Computed values

RbK4CuO2S (space group P4/mmm) was studied in MGGAC (remark: doubtful), where its hole conductivity effective mass (directional harmonic mean) equals 3.855 m0.

Mg2TeF2 (space group #139) was studied in DFT (PBEsol), where its volume equals 15.3 Å³/atom.

Within r2SCAN+rVV10+SOC, SnGe3Pb6 (space group I-4m2) is found to have an E_form of 0.24 eV atom⁻¹.

Sn2CdBeAs4 (space group #82) was studied in r2SCAN+rVV10+SOC, where its E_form equals -0.20 eV atom⁻¹.

Mg3CaO4 (space group #65) was studied in BEEF-vdW, where its E_form equals -2.79 eV atom⁻¹.

Within AM05, ZnIrBa2N (space group #123) (+2% uniaxial deformation along [110]) is found to have a volume of 24.7 Å³/atom.

TaTi3N (space group #221) was studied in DFT-LDA, where its volume equals 13.8 Å³/atom.

Pd3Pt6ScY2 (space group #12) (biaxial ε∥ = -0.75%, (010) plane) was studied in SOGGA11, where its volume equals 16.7 Å³/atom.

InScTe3 (space group #11) was studied in r2SCAN meta-GGA, where its Te-site bond distance averaged over the first neighbor shell equals 2.901 Å.

Within BEEF-vdW, CdZn3Se3Te (space group P3m1) is found to have an E_form of -0.58 eV atom⁻¹.

K2CsAsO4 (space group #121) was studied in DFT (PBEsol), where its E_form equals -1.73 eV atom⁻¹.

PbSr3Se4 (space group #123) (biaxial ε∥ = -0.5%, (001) plane) was studied in DFT (PBEsol), where its strain energy equals 0.583 meV/atom and its average in-plane normal stress (+ tensile, − compressive) equals -0.644 GPa.

In5AlN6 (space group Cmmm) was studied in DFT (PBEsol), where its calculated smallest direct gap equals 1.188 eV.

Within DFT (PBEsol), ZnCdMg2Se4 (space group #8) (biaxial ε∥ = -0.8%, (001) plane) is found to have a lowest zone-centre optic mode frequency (negative when imaginary) of 40.99 cm^-1, a relative permittivity εr (electronic contribution, averaged over directions) of 5.936 and a direction-averaged n(0) of 2.436.

PbCaCl2I2 (space group #2) was studied in DD-PBE0, where its calculated electronic band gap equals 4.65 eV.

Within PET-OMAD-S (machine-learned potential), ZrAg3Y3Te8 (space group #166) is found to have a polycrystalline shear modulus in the Voigt-Reuss-Hill approximation of 15.03 GPa, a VRH-averaged elastic modulus E of 40.75 GPa, a single-crystal elastic constant C11 of 76.68 GPa, a single-crystal elastic constant C12 of 27.07 GPa, a single-crystal elastic constant C13 of 37.84 GPa and a single-crystal elastic constant C33 of 64.57 GPa.

Within DFT (PBEsol), Ni3ScB2 (space group #191) is found to have a volume of 10.2 Å³/atom.

Within PET-MAD-S 1.6 (machine-learned potential), V2CaO6 (space group #12) (biaxial ε∥ = -3%, (001) plane) is found to have a strain energy of 7.043 meV/atom and an average in-plane normal stress (+ tensile, − compressive) of -2.494 GPa.

Cu2ZnI3Cl (space group Cm) was studied in DFT (PBEsol), where its isotropic aggregate VP equals 3.008 km/s, its vt (polycrystal) equals 1.602 km/s and its Debye temperature from elastic constants equals 175.9 K.

TiScP2 (space group #166) (under 15 GPa pressure) was studied in r2SCAN+D3(BJ), where its DOS within ~0.2 eV of EF equals 0.434 states/eV per atom and its Fermi velocity averaged over the Fermi surface equals 5.096 10⁵ m/s.

Within RPA@r2SCAN, Ga3BN4 (space group #215) is found to have an energy of mixing ΔE_mix (reference states: GaN and BN, both in space group F-43m) of 213.4 meV/atom.

Within DFT-LDA, K2TlAsI6 (space group R3) is found to have a calculated smallest direct gap of 1.104 eV.

CuSbSe (space group #31) was studied in r2SCAN+rVV10 (remark: doubtful: it includes the strain energy of another functional's geometry), where its E_form equals -0.11 eV atom⁻¹.

Within r2SCAN meta-GGA, RhZr2Mg (space group #99) (under 1.5 GPa pressure) (remark: without LO-TO splitting) is found to have a maximum zone-center phonon frequency (no LO-TO splitting) of 291 cm^-1.

Within HISS, La3Y3Bi3Te2Se (space group Cm) (at 4 GPa) is found to have a volume of 29.9 Å³/atom.

Mg2Si2P2SbAs (space group P1) was studied in r2SCAN meta-GGA, where its hole conductivity effective mass (directional harmonic mean) equals 0.297 m0, its maximum zone-centre vibrational frequency of the computational cell equals 463.1 cm^-1 and its energy of mixing ΔE_mix (reference states: MgSiPAs and MgSiPSb, both in space group Cc) equals 9.941 meV/atom.

Within r2SCAN meta-GGA, In9Mo2Nb (space group #69) is found to have a magnetic moment per atom of 0.15 μB per atom.

Within HSE06 hybrid DFT, Ge5SSeTe3 (space group #8) (+2% biaxial strain parallel to (001), zero out-of-plane strain) (remark: without LO-TO splitting) is found to have a maximum zone-center phonon frequency (no LO-TO splitting) of 256 cm^-1.

ZrOHI (space group R-3m) (at 2 GPa) was studied in rVV10 (remark: without LO-TO splitting), where its maximum zone-center phonon frequency (no LO-TO splitting) equals 1225 cm^-1.

Within DFT (PBEsol), WVS2Te2 (space group #187) (remark: doubtful: it includes the strain energy of another functional's geometry) is found to have an E_form of -0.49 eV atom⁻¹.

ZrZn5 (space group Cmmm) was studied in HSE06 hybrid DFT, where its Debye temperature from elastic constants equals 354.1 K.

ZnMgO2 (space group #141) (under 5 GPa pressure) was studied in DFT (PBEsol), where its volume equals 9.3 Å³/atom.